Computed values

Calculations on a (11-20)-oriented Bh PtCo surface in P-6m2, no. 187 (6.7 Å film) with DFT-LDA (remark: doubtful: it includes the strain energy of another functional's geometry) yield a surface energy of 2.62 J/m2.